Formula; Symmetry; Method; Mean electronic relative permittivity; Long-wavelength refractive index (mean over directions); Birefringence (extraordinary less ordinary index)
trigonal BiGaSO₆; P312, no. 149; LDA; 5.181; 2.276; 0.073